First-principles data

LaYTe3 [Cmcm], (011) surface, ending in Te over Te and Te, from the bulk band edges | hybrid DFT (HSE06) | conduction band minimum below the vacuum level 5.0 eV
Ba2MgSi2O7 [C2/c], (001) surface, ending in O over Ba and SiO, from the bulk band edges | hybrid DFT (HSE06) | conduction band minimum below the vacuum level 0.9 eV
tetragonal Ba3GeO5 [I4/mcm, no. 140], (100) surface, Ba termination above 2 O, from the bulk band edges | DFT (r2SCAN) | conduction band minimum below the vacuum level -1.6 eV
monoclinic Cu2Al2Te3S [C2, no. 5], (110) surface, Cu termination above Te, from the bulk band edges | r2SCAN+rVV10 | conduction band minimum below the vacuum level 3.6 eV